First-principles data

## MoS2 (No. 194), 2H polytype, pure shear stress on the (10-10) plane in the [-12-10] direction
r²SCAN+rVV10 results
remark: past the first instability in r2SCAN+rVV10
shortest Mo-S distance (among the unstrained crystal's neighbours, at the highest stress): 2.33 Å
longest Mo-S distance (among the unstrained crystal's neighbours, at the highest stress): 2.48 Å